According to r²SCAN, a Ga atom (bonded to 4 O; 3.64 Å from the defect) at an O vacancy holding one H (charge +1; as H on metal; the missing O was bonded to 1 In and 2 Ga; nearest metals Ga at 1.6 Å, Ga at 2.0 Å, In at 2.5 Å, Ga at 3.3 Å and Ga at 3.6 Å) in amorphous In-Ga-O with In:Ga = 1:5 (remark: not checked against measurements; a learned potential made the glass; without the cell's charged background, about 0.2 eV higher per unit of positive charge; with the core hole its sign may differ) has an initial-state Ga 1s core-level shift (CLS) from the mean Ga binding energy in the defect-free film of 0.09 eV and an initial-state ΔBE(Ga 1s) vs. the same atom without the defect of 0.38 eV.

At the r²SCAN level, a Ga atom (bonded to 4 O; 3.69 Å from the defect) at interstitial H (charge -1; as H on metal; nearest metals Ga at 1.6 Å, Zn at 1.8 Å, Ga at 2.9 Å, Ga at 3.2 Å and Zn at 3.2 Å) in amorphous Ga-Zn-O with Ga:Zn = 2:1 (remark: not checked against measurements; a learned potential made the glass; usually not the lowest form at this charge; without the cell's charged background, about 0.2 eV higher per unit of positive charge; with the core hole its sign may differ) shows an initial-state Ga 1s core-level shift (CLS) from the mean Ga binding energy in the defect-free film of -0.41 eV and an initial-state ΔBE(Ga 1s) vs. the same atom without the defect of -0.30 eV.

At the r²SCAN level, a Ga atom (bonded to 4 O; 3.45 Å from the defect) at interstitial H (charge -1; as H on metal; nearest metals In at 2.0 Å, In at 2.0 Å, Ga at 2.6 Å, Zn at 3.2 Å and In at 3.3 Å) in amorphous In-Ga-Zn-O (In:Ga:Zn = 2:3:1) (remark: not checked against measurements; a learned potential made the glass; usually not the lowest form at this charge; without the cell's charged background, about 0.2 eV higher per unit of positive charge; with the core hole its sign may differ) shows an initial-state Ga 1s core-level shift (CLS) from the mean Ga binding energy in the defect-free film of -0.41 eV and an initial-state ΔBE(Ga 1s) vs. the same atom without the defect of 0.10 eV.

According to r²SCAN, a Ga atom (bonded to 4 O; 3.94 Å from the defect) at interstitial H (charge +1; as a hydroxyl; nearest metals Ga at 2.4 Å, In at 2.7 Å, Ga at 3.0 Å, Zn at 3.1 Å and Ga at 3.4 Å) in amorphous In-Ga-Zn-O (In:Ga:Zn = 1:4:1) (remark: not checked against measurements; a learned potential made the glass; without the cell's charged background, about 0.2 eV higher per unit of positive charge; with the core hole its sign may differ) has an initial-state Ga 1s core-level shift (CLS) from the mean Ga binding energy in the defect-free film of -0.31 eV and an initial-state ΔBE(Ga 1s) vs. the same atom without the defect of 0.00 eV.